DFT results

Formula, Space group, Theory, DOS within ~0.4 eV of E_F [states/eV per atom]
Ga2Hf6N, No. 225, SCAN, 0.708